DFT results

* LuNiP$_2$ (P4/nmm, #129): HISS calculated band gap 0.00 eV
* HfVMo$_2$N$_2$ (Amm2, #38), in the TiVMo$_2$N$_2$ lattice: HSE06 hybrid DFT calculated band gap 0.00 eV